compound & space group & functional & result \\
\hline
AgSiAs & R3m, #160 & hybrid DFT (HSE06) & calculated E$_{g}$ (direct) 1.89 eV \\
KGaS2 & R-3m & hybrid DFT (HSE06) & calculated bandgap 2.54 eV \\
Cu$_{2}$Ni$_{4}$Si$_{3}$S$_{9}$ & Imm2, #44 & DFT (PBEsol) & ΔE$_{f}$ -0.44 eV atom⁻¹ \\
Sr3Ag4I & R-3m & r²SCAN+rVV10, for the best-conducting or the mean polarisation & lowest plasmon energy (best-conducting or mean polarization) 3.64 eV \\
Cs$_{2}$Au & Fm$\bar{3}$m, #225 & r²SCAN, for the best-conducting or the mean polarisation & lowest plasmon energy (best-conducting or mean polarization) 2.16 eV \\
ε-vanadyl phosphate & Cc, #9 & G0W0@r²SCAN & minimum direct gap from r²SCAN-based G₀W₀ 3.76 eV; energy of the minimum direct gap above E$_{g}$ in r²SCAN-based G₀W₀ 0.03 eV \\
Na$_{2}$MgH$_{4}$ & I4/mmm, #139 & r²SCAN+rVV10 & calculated bandgap 4.09 eV \\
Rh$_{2}$ZnAl & Fm$\bar{3}$m, #225 & DFT (r2SCAN) & ΔE$_{f}$ -0.86 eV atom⁻¹ \\
Sn2TeBr2 & R-3m & DFT (r2SCAN) & largest principal effective mass of holes 0.77 m_0; separation ΔE between the top valence band and the next lower band at the hole band edge 1.15 eV; smallest vertical gap to the next band up among states near the conduction band edge 0.56 eV; smallest energy separation to the next band among states near the valence band maximum 0.98 eV; r²SCAN mean in-plane hole mass 0.52 m_0 \\
Sr$_{2}$H$_{3}$I & P$\bar{3}$m1, #164 & DFT (r2SCAN) & mean refractive index change per unit pressure 15.57 10⁻³ per GPa; maximum stress-optic coefficient 15.56 per TPa; largest longitudinal-mode acousto-optic figure of merit 11.3 10⁻¹⁵ s³/kg \\
LaRh$_{3}$C & Pm$\bar{3}$m, #221 & DFT (PBEsol) & ρ(300 K) 27.3 micro-ohm cm \\
InSn$_{2}$Br$_{5}$ & I4/mcm, #140 & r²SCAN+rVV10 & ΔE$_{f}$ -0.81 eV atom⁻¹ \\